Calculated properties

compound	space group	theory	asymmetry parameter η of the S EFG tensor	magnitude of e²qQ/h at the S site [MHz]	highest S NQR frequency [MHz]
MgCr2S4	Fd-3m, cubic	r²SCAN	0.00	1.33	0.665